DFT results

At the HSE06 level, a C atom (bonded to 1 C at 1.66 Å and 3 Si at 1.88 to 1.94 Å; bonded to the added C; 1.3 Å into the 4H-SiC from the interface) at C on Si's site (charge 0; 2.0 Å into the 4H-SiC from the interface) in a stack of SiO2 on 4H-SiC(1-100) (remark: one small model of the interface) shows a ground-state IAO charge of C of -0.82 e.